Calculated properties

Crystal; Space group; Theory; Strongest infrared line [cm-1]; Strongest infrared line's intensity [km/mol]; Total infrared intensity [km/mol]; Highest polar longitudinal frequency [cm-1]
InAgTeS; #24; r2SCAN+rVV10 and r2SCAN; 290; 182; 867; 313